Calculated properties

r²SCAN+SOC gives FeAl3 in P42/mnm a r2SCAN Eg w/ SOC of 0.28 eV.

r²SCAN predicts that TbPtSi in Pnma has a single-crystal elastic constant C44 of 90.6 GPa, a single-crystal elastic constant C55 of 73.8 GPa and a single-crystal elastic constant C66 of 55.6 GPa.

r²SCAN predicts that Rh2GaAs in P21/c, monoclinic has an EFG Vzz (Ga) of -4.63 ×10²¹ V/m², an EFG asymmetry parameter η at the Ga site of 0.62, a size of the Ga NMR quadrupolar coupling CQ of 19.1 MHz, a highest nuclear quadrupole resonance frequency of gallium of 10.2 MHz, an EFG Vzz (As) of -8.07 ×10²¹ V/m² and an EFG asymmetry parameter η at the As site of 0.67.

HSE gives VI2Br in C2/m, monoclinic a calculated bandgap energy of 1.40 eV.